DFT results

a-SiO2 (4.1 OH/nm²), reaction [C6H5O3P]H* + MoO2Cl2 → [C6H5O3P]MoO2Cl* + HCl at a full inhibitor layer of phenylphosphonic acid (bound by PhPO3H2 + OH* → PC6H6O3* + H2O; 3.4 per nm²), in-plane cell area 1.45 nm² by HSE06-D3(BJ)//r²SCAN+rVV10 (remark: not checked against measurements; one patch of a glass that a learned potential made; the slab has a lower form) => apparent barrier (transition state vs. separated reactants) 0.05 eV, barrier height measured from the adsorbed state 1.27 eV, overall energy change of reaction from isolated reactants to isolated products -0.39 eV